{"formula": "tetragonal Zn2EuBa2(001) surface", "sg": "No. 139", "xc": "r²SCAN", "remark": "on (001), with the saddle 0.34 eV below the gas", "kinetic barrier to dissociative adsorption of N2 gas with the r2SCAN meta-GGA [eV]": 0.00}
{"formula": "monoclinic TiZrGeSi3(100) surface", "sg": "No. 5", "xc": "r²SCAN", "remark": "on (100), next to Si, Ti and Zr", "kinetic barrier to dissociative adsorption of N2 gas with the r2SCAN meta-GGA [eV]": 0.07, "r2SCAN final-state (FS) energy of N2 split into neighbouring adsorbates [eV]": -1.27}
{"formula": "orthorhombic Ga2RuCoScY(011) surface", "sg": "No. 26", "xc": "the study of a molecule's splitting in DFT (r2SCAN, on a path from the gas that only a learned potential relaxed)", "remark": "on the second side of (011)", "kinetic barrier to dissociative adsorption of N2 gas with the r2SCAN meta-GGA [eV]": 0.00}
{"formula": "tetragonal Ru4ThGe2(211) surface", "sg": "No. 136", "xc": "r²SCAN", "remark": "on (211), next to Ru and Th", "kinetic barrier to dissociative adsorption of N2 gas with the r2SCAN meta-GGA [eV]": 0.10, "dissociation barrier of adsorbed N2 (r2SCAN) [eV]": 1.22, "r2SCAN transition-state energy for N2 dissociation [eV]": 0.10, "r2SCAN final-state (FS) energy of N2 split into neighbouring adsorbates [eV]": -0.71}
{"formula": "Lu2CoRuGa2", "sg": "Pmc21", "case": "(011) surface", "xc": "r²SCAN", "remark": "on the second side of (011), with the saddle 0.46 eV below the gas", "kinetic barrier to dissociative adsorption of N2 gas with the r2SCAN meta-GGA [eV]": 0.00}
{"formula": "Ti5AlGeSi8", "sg": "I41/a", "case": "(001) surface", "xc": "r²SCAN", "remark": "on (001), next to Si and Ti", "kinetic barrier to dissociative adsorption of N2 gas with the r2SCAN meta-GGA [eV]": 1.21, "r2SCAN final-state (FS) energy of N2 split into neighbouring adsorbates [eV]": -1.36}
{"formula": "orthorhombic Ga2Ru5Hf2(191) surface", "sg": "No. 63", "xc": "r²SCAN", "remark": "on (191), next to Hf and Ru", "kinetic barrier to dissociative adsorption of N2 gas with the r2SCAN meta-GGA [eV]": 0.17, "dissociation barrier of adsorbed N2 (r2SCAN) [eV]": 1.70, "r2SCAN transition-state energy for N2 dissociation [eV]": 0.17, "r2SCAN final-state (FS) energy of N2 split into neighbouring adsorbates [eV]": -1.32}
{"formula": "hexagonal Zn4CuLa(10-10) surface", "sg": "No. 187", "xc": "r²SCAN", "remark": "on the LaZn side of (10−10), next to La and Zn", "kinetic barrier to dissociative adsorption of N2 gas with the r2SCAN meta-GGA [eV]": 0.01, "dissociation barrier of adsorbed N2 (r2SCAN) [eV]": 0.73, "r2SCAN transition-state energy for N2 dissociation [eV]": 0.01, "r2SCAN final-state (FS) energy of N2 split into neighbouring adsorbates [eV]": -1.54}
{"formula": "orthorhombic In9Ni4Nd11(110) surface", "sg": "No. 65", "xc": "r²SCAN", "remark": "on (110), with the saddle 1.07 eV below the gas", "kinetic barrier to dissociative adsorption of N2 gas with the r2SCAN meta-GGA [eV]": 0.00}
{"formula": "trigonal Zn2Li6P(0001) surface", "sg": "No. 164", "xc": "r²SCAN", "remark": "on the first side of (0001), next to Li and Zn", "kinetic barrier to dissociative adsorption of N2 gas with the r2SCAN meta-GGA [eV]": 0.20, "dissociation barrier of adsorbed N2 (r2SCAN) [eV]": 0.78, "r2SCAN transition-state energy for N2 dissociation [eV]": 0.20, "r2SCAN final-state (FS) energy of N2 split into neighbouring adsorbates [eV]": -0.78}
{"formula": "hexagonal Al12Ta(0001) surface", "sg": "No. 176", "xc": "r²SCAN", "remark": "on (0001), next to Al and Ta", "kinetic barrier to dissociative adsorption of N2 gas with the r2SCAN meta-GGA [eV]": 0.44, "r2SCAN final-state (FS) energy of N2 split into neighbouring adsorbates [eV]": -2.70}
{"formula": "orthorhombic Y2Si3(010) surface", "sg": "No. 63", "xc": "r²SCAN", "remark": "on (010), next to Si and Y", "kinetic barrier to dissociative adsorption of N2 gas with the r2SCAN meta-GGA [eV]": 0.20, "dissociation barrier of adsorbed N2 (r2SCAN) [eV]": 0.93, "r2SCAN transition-state energy for N2 dissociation [eV]": 0.20, "r2SCAN final-state (FS) energy of N2 split into neighbouring adsorbates [eV]": -1.48}